Computed values

Crystal, Case, Theory, Remark, Result
clean alpha-Al₂O₃ (0001), "ordered monolayer of the thiol C8H18S (R-SH → RS* + H*, R = octyl, H* on a surface anion), 2.56 molecules per nm², 1 per cell", BEEF-vdW on rev-vdW-DF2 geometries, not checked against measurements, "reaction energy per molecule (from the uncoated surface and the gas, negative if favourable) -1.78 eV"
clean Mo(110) single-crystal surface, "ordered monolayer of the phosphonic acid C4H11O3P (R-PO(OH)2 → RPO3H* + ½ H2, R = butyl), 4.09 molecules per nm², 2 per cell", BEEF-vdW on rev-vdW-DF2 geometries, not checked against measurements, "reaction energy per molecule (from the uncoated surface and the gas, negative if favourable) -2.44 eV; work function of the uncoated surface 4.80 eV"
bare (101) surface of anatase TiO₂, "ordered monolayer of the thiol C10H5F17S (R-SH → RS* + H*, R = 1H,1H,2H,2H-perfluorodecyl, H* on a surface anion), 2.07 molecules per nm², 2 per cell", BEEF-vdW on rev-vdW-DF2 geometries, "not checked against measurements; protons moved, so the layer isn't quite the equation's product", "reaction energy per molecule (from the uncoated surface and the gas, negative if favourable) -1.40 eV"
bare Cu2O(111), "ordered monolayer of the amine C10H6F17N (R-NH2 → RNH2*, R = 1H,1H,2H,2H-perfluorodecyl), 1.61 molecules per nm², 1 per cell", optB88-vdW on rev-vdW-DF2 geometries, not checked against measurements; a non-stoichiometric surface may be more stable; includes a rearrangement of the surface; the reference surface relaxed to a lower form, "reaction energy per molecule (from the uncoated surface and the gas, negative if favourable) -2.88 eV"
clean Ru(0001) single-crystal surface, "ordered monolayer of the carboxylic acid C13H23F3O2 (R-COOH → RCOO* + ½ H2, R = 12,12,12-trifluorododecyl), 4.54 molecules per nm², 2 per cell", BEEF-vdW on rev-vdW-DF2 geometries, not checked against measurements, "reaction energy per molecule (from the uncoated surface and the gas, negative if favourable) -1.82 eV; work function of the uncoated surface 5.23 eV"
clean W(110) single-crystal surface, "ordered monolayer of the phosphonic acid C4H11O3P (R-PO(OH)2 → RPO3H* + ½ H2, R = butyl), 4.72 molecules per nm², 1 per cell", optB88-vdW on rev-vdW-DF2 geometries, not checked against measurements, "reaction energy per molecule (from the uncoated surface and the gas, negative if favourable) -3.31 eV"
bare monoclinic HfO2(001), "ordered monolayer of the alcohol C8H18O (R-OH → RO* + H*, R = octyl, H* on a surface anion), 3.79 molecules per nm², 1 per cell", r2SCAN+rVV10 on rev-vdW-DF2 geometries, not checked against measurements, "reaction energy per molecule (from the uncoated surface and the gas, negative if favourable) -2.96 eV"
bare Cu(111), "ordered monolayer of the phosphonic acid C4H11O3P (R-PO(OH)2 → RPO3* + H2, R = butyl), 4.55 molecules per nm², 1 per cell", r2SCAN+rVV10 on rev-vdW-DF2 geometries, not checked against measurements, "reaction energy per molecule (from the uncoated surface and the gas, negative if favourable) -1.19 eV; work function of the uncoated surface 4.96 eV"
clean TiN(100) surface, "ordered monolayer of the amine C18H39N (R-NH2 → RNH2*, R = octadecyl), 3.74 molecules per nm², 1 per cell", rev-vdW-DF2, not checked against measurements, "reaction energy per molecule (from the uncoated surface and the gas, negative if favourable) -2.31 eV; reaction energy per area (from the uncoated surface and the gas, negative if favourable) -8.6 eV/nm²; work function of the uncoated surface 3.20 eV"
"OH-terminated α-cristobalite SiO₂(101) (single silanols, 4.9 nm⁻²)", "ordered monolayer of the aminosilane C10H17NSi (O-H* + R-SiMe2(NMe2) → O-SiMe2R* + HNMe2, R = phenyl), 2.45 molecules per nm², 2 per cell", optB88-vdW on rev-vdW-DF2 geometries, not checked against measurements, "reaction energy per molecule (from the uncoated surface and the gas, negative if favourable) -1.27 eV"
clean Co(0001) single-crystal surface, "ordered monolayer of the thiol C11H24OS (R-SH → RS* + ½ H2, R = 11-hydroxyundecyl), 5.44 molecules per nm², 2 per cell", r2SCAN+rVV10 on rev-vdW-DF2 geometries, not checked against measurements, "reaction energy per molecule (from the uncoated surface and the gas, negative if favourable) -2.70 eV; work function of the uncoated surface 5.12 eV"